DFT results

adsorbate-free CoO(100), top Co atom (originally bonded to 5 O) carrying 2 Me2amd (the surface has 2 H on its O atoms; Me2amd = N,N'-dimethylacetamidinate), cell area 1.42 nm² by r²SCAN+rVV10 (remark: crowded by its periodic images; includes a rearrangement of the surface) → q_Bader(Co) 1.17 e, overall QTAIM (Bader) charge of the ligands -1.22 e, Δz(Co), outward positive 1.05 Å, shortest Co-surface bond distance, d_min 1.95 Å, residual coordination number of the Co atom to the surface 2